Computed values

Formula; System; Functional; Remark; Electronic reaction energy [eV]; Reaction free energy with each gas at 1 bar (200 °C) [eV]; Reaction free energy with each gas at 1 bar (300 °C) [eV]; Reaction free energy with each gas at 1 bar (400 °C) [eV]
reaction 3 RhF6(g) + 17/6 Si3H8(g) → Rh3Si4(s) + 9/2 SiF4(g) + 34/3 H2(g); -; RPBE//rev-vdW-DF2; this method missed its lab check, putting depositions too far uphill; -48.29; -53.24; -54.19; -55.14
reaction Rh(acac)(CO)2(g) + 19/4 O2(g) → Rh(s) + 3 CO2(g) + 4 CO(g) + 7/2 H2O(g); acac: acetylacetonate; optB88-vdW//rev-vdW-DF2; this method missed its lab check, putting depositions too far uphill; -15.87; -19.28; -19.95; -20.62
reaction WCl5(g) + 9/2 SiH2Cl2(g) → WSi2(s) + 5/2 SiCl2(g) + 9 HCl(g); -; r2SCAN+rVV10//rev-vdW-DF2; this method missed its lab check, putting depositions too far uphill; 7.11; 3.13; 2.36; 1.59
reaction TiCpCl3(g) + 12 Al(CH3)2Cl(g) + 5 H2(g) → Al3Ti(s) + 6 Al(CH3)Cl2(g) + 3 AlCl(g) + 23 CH3(g); -; optB88-vdW//rev-vdW-DF2; this method missed its lab check, putting depositions too far uphill; 43.74; 32.78; 30.79; 28.83
the reaction 14/3 RhAl(s) + [RhCl(PF3)2]2(g) → 2/3 AlCl3(s) + 4 AlF3(s) + 28/9 Rh2P(s) + 4/9 RhP2(s); -; rev-vdW-DF2; this method missed its lab check, putting depositions too far uphill; -19.89; -18.07; -17.69; -17.31
reaction Ni(tmeda)Cl2(g) + 4 SiH3Cl(g) → NiSi(s) + tmeda(g) + 3 SiCl2(g) + 6 H2(g); tmeda: tetramethylethylenediamine; rev-vdW-DF2; this method missed its lab check, putting depositions too far uphill; 1.86; -1.73; -2.38; -3.04
reaction MoCp(CO)2(NO)(g) + 5/2 CH3OH(g) → Mo(s) + CpH(g) + 9/2 HCHO(g) + NO(g); -; optB88-vdW//rev-vdW-DF2; this method missed its lab check, putting depositions too far uphill; 5.96; 3.42; 2.98; 2.55
MoSi2(s) formation via MoCl4(g) + 4 SiH3N(CH3)2(g) → MoSi2(s) + 4 HN(CH3)2(g) + 2 SiCl2(g) + 4 H2(g); -; rev-vdW-DF2; this method missed its lab check, putting depositions too far uphill; -0.66; -3.40; -3.98; -4.55